First-principles data

compound; symmetry; expt.; functional; result
AgAlO2; I-42d; AgAlO2 (β, cristobalite type): band gap = 2.83 eV; HISS; calculated band gap 3.21 eV
Y2HfO5; Cmcm, no. 63; -; PET-MAD-S 1.6 (machine-learned potential); "mean lattice thermal conductivity at 300 K 6.083 W/(m K); mean lattice thermal conductivity at 300 K with a single isotope of each element 6.091 W/(m K)"
Ga4P3As; P-43m, no. 215; -; DFT-HSE06; calculated smallest direct gap 1.952 eV
KGaC2O6; R-3, no. 148; -; DFT-PBEsol; "lowest optical phonon at the zone centre (negative if imaginary) 115.5 cm⁻¹; mean electronic relative permittivity 2.798; long-wavelength refractive index (mean over directions) 1.673; birefringence (extraordinary less ordinary index) -0.245"